First-principles data

- clean (0001) surface of ruthenium, TiCl4 adsorbed on a full inhibitor layer of acetylacetone (enol) (bound by Hacac → C5H7O2* + ½ H2; 2.5 per nm²), 1.57 nm² cell: r²SCAN+rVV10 (remark: not checked against measurements) molecular adsorption energy (negative if bound) -0.81 eV